Simulation summary

With r2SCAN, we obtain for the v_Mg⁰ defect (site 3 of 3) in Mg₅ZnO₆ (Cmmm, no. 65) (24-atom cell) an average outward breathing displacement of the defect's nearest neighbours of 0.125 angstrom and a largest host-atom relaxation distance of 0.227 angstrom.

With PBEsol, we obtain for the (100) surface of Rb5Sr2Bi3 (I4/mmm) (11.7 Å film) (remark: doubtful: the gap is so narrow that the bands may be crossed or inverted) a computed E_gap of 0.0 eV.

Calculations on the Cuᵢ⁰ defect in ordered W₀.₅Mo₀.₅Se₂ (P6̄m2, no. 187) (24-atom cell, from the pure elements) with PET-OMat-S+D3(BJ) (machine-learned potential) yield a formation enthalpy of 1.5 eV.

With HSE06, we obtain for C substituting for N (site 2 of 4) in YSc2N3 (Pmmm) (1 in 12) a computed gap between the highest occupied and lowest unoccupied levels of 0.000 eV.

Calculations on HfN (P6₃/mmc, no. 194) with PBE yield a heat of formation of -1.7 eV per atom. In the lab, HfN (NaCl type, Fm-3m) shows a formation enthalpy of -369.4 kJ/mol.

Calculations on the NbW(010) surface (Cmme, no. 67) (4.6 Å film) with MACE-MPA-0 (machine-learned potential) yield a surface energy γ of 2.5 J/m².

Calculations on MgHfO3 (R-3) with PBE yield a static dielectric constant of 15.

With LDA, we obtain for the Mn_Si defect (site 1 of 3) in Ge₄Si₃C (P3m1, no. 156) (8.33% Mn) a near-Fermi-level density of states (DOS, window half-width ≈ 0.4 eV) of 0.173 states/eV per atom, a spin polarisation near the Fermi level of 10.36 %, a cell spin magnetic moment of 3.416 μ_B and a maximum atom-resolved spin moment of 2.943 μ_B.